Simulation summary

When the Mo-Al compound MoAl2 (space group Pmmn) (at the lattice parameters of TiAl2) is calculated with DFT-r2SCAN, the computed band gap is 0.0 eV. As measured, unstrained MoAl2 (phase not stated) has a band gap of 0 eV (metallic, no gap).
When gold silver chloride (AuAgCl6) (space group R-3) (-1.5% equibiaxial strain in (0001), other strain components zero) is calculated with DFT-HSE06, the computed band gap is 1.5 eV.
We ran HISS on the Nb-Mo compound NbMo4 (space group R-3m) and found that its computed band gap is 0.0 eV.
We ran DFT-PBEsol on the Mg-Sc-Pd compound Mg2ScPd3 (space group P4/mmm) and found that its density of states within about 0.2 eV of the Fermi level is 0.468 states/eV per atom.
When barium tantalum oxide (BaTa2O6) (space group C2/m) is calculated with r²SCAN+D3(BJ)-ATM (remark: doubtful), the hole mass (harmonic mean over directions) is 1.288 m_e.
When the Ca-Ni-Pt-Al compound CaNi2PtAl2 (space group Cmmm) is calculated with PBEsol+DMFT, the largest lasting moment of a d shell in the paramagnet is 0.035 μB, the largest instantaneous moment of a d shell is 0.946 μB and the mass enhancement of the quasiparticles is 1.135.
When Sb2S2Se (space group R-3m) is calculated with optPBE-vdW, the lowest optical phonon at the zone centre (negative if imaginary) is 52.10 cm⁻¹.
We ran PET-OMat-S (machine-learned potential) on the Nb-W-Mo compound NbWMo3 (space group Cmcm) and found that its energy of formation is -0.1 eV/atom.
When Y2CuGa (space group P4/mmm) is calculated with DFT-PBEsol, the phonon-limited resistivity at 300 K is 46 μΩ cm.
When the Mg-Hg-Pb compound Mg2HgPb (space group Fm-3m) is calculated with DFT-HSE06, the computed band gap is 0.0 eV.
When cesium sodium rhodium chloride (Cs2NaRhCl6) (space group P-3m1) is calculated with DD-RSH-CAM, the computed smallest direct gap is 6.311 eV.
We ran TASK on ordered CsCuS0.5Se0.5 (space group Amm2) (remark: doubtful) and found that its hole mass (harmonic mean over directions) is 0.691 m_e.